an added nickel atom in sp²-hybridized amorphous BN (charge +1, mean over cells' lowest sites) was studied in r²SCAN (remark: this method missed its lab check; the glass is a bond-switching model), where its first-neighbour distance of the Ni atom equals 1.93 Å.